rigid-ion Morse (force field) gives ordered Sn0.5Si0.5O2 (space group F-43m, no. 216) an incompressibility of 98 GPa.
PBEsol predicts that In3GaSb4 (space group Cm) has a lowest optical-branch frequency at the BZ center (negative for an imaginary mode) of 31.82 cm-1.
PET-MAD-S 1.6 (machine-learned potential) predicts that C2 N3 Ti5 (space group I4/mmm, no. 139) (+1% biaxial strain in the (110) plane, other dimensions held) has a strain-induced change in total energy of 3.880 meV atom⁻¹ and a mean in-plane normal stress in the tension-positive convention of 6.201 GPa.
LDA predicts that a 2D sheet of ordered NbS1.5Se0.5 has a density of states within about 0.2 eV of the Fermi energy of 0.830 states/eV per atom.